## ZrRuAs (space group P-62m)
phonons alone in PBEsol, at 300 K results
electronic mean free path ℓ at T = 300 K: 1.2 nm

## AlGeSc (space group Cmcm)
phonons alone in PBEsol, at 300 K results
electronic mean free path ℓ at T = 300 K: 10.7 nm

## Ba<sub>3</sub>Ge<sub>4</sub>Rh<sub>4</sub> (space group I-43m)
phonons alone in PBEsol, at 300 K results
electronic mean free path ℓ at T = 300 K: 4.3 nm

## Lu<sub>2</sub>STh (space group R-3m)
phonons alone in PBEsol, at 300 K results
electronic mean free path ℓ at T = 300 K: 3.9 nm

## NiAs-type PtSn (space group P63/mmc)
phonons alone in PBEsol, at 300 K results
electronic mean free path ℓ at T = 300 K: 14.0 nm

## CaMgAg5 (space group I-4m2)
phonons alone in PBEsol, at 300 K results
electronic mean free path ℓ at T = 300 K: 20.4 nm

## PbYb (space group P4/mmm)
phonons alone in PBEsol, at 300 K results
electronic mean free path ℓ at T = 300 K: 10.1 nm

## hafnium tin carbide (space group R-3m)
phonons alone in PBEsol, at 300 K results
electronic mean free path ℓ at T = 300 K: 6.1 nm

## B2 PdBe (space group Pm-3m)
phonons alone in PBEsol, at 300 K results
electronic mean free path ℓ at T = 300 K: 12.8 nm

## CaH<sub>2</sub>LaSi<sub>2</sub> (space group Amm2)
phonons alone in PBEsol, at 300 K results
electronic mean free path ℓ at T = 300 K: 8.3 nm

## CoCuAl2 (space group Cmme)
phonons alone in PBEsol, at 300 K results
electronic mean free path ℓ at T = 300 K: 68.9 nm

## InZr (space group P4/mmm)
phonons alone in PBEsol, at 300 K results
electronic mean free path ℓ at T = 300 K: 8.0 nm